* Rb$_{2}$MgNp$_{3}$O$_{12}$ in #12: r²SCAN+U E$_{f}$ -2.64 eV atom⁻¹